Computed values

Al replacing Si at a Si dangling bond with two C and one N back bonds near the 4H-SiC(11-20)/nitrided SiO2 interface, d = 0.7 Å into 4H-SiC from interface 2
functional: HSE06 hybrid DFT
remark: one site in one model; shallow levels aren't counted
stable net charge throughout the forbidden gap of the 4H polytype of SiC: 0.00 e